[HSE06-D3(BJ)//r2SCAN+rVV10] a-SiO2 (4.1 OH/nm²), reaction O-H* + MoOCl4 → O-MoOCl3* + HCl at a full inhibitor layer of bis(dimethylamino)dimethylsilane (bound by SiMe2(NMe2)2 + H* → SiC4H12N* + C2H7N; 2.1 per nm²), 1.45 nm² cell (remark: not checked against measurements; its electronic state is in doubt; one patch of a glass that a learned potential made; the adsorbed precursor is ionized, so this holds only at about one per cell; the slab has a lower form): activation energy from the adsorbed state = 1.48 eV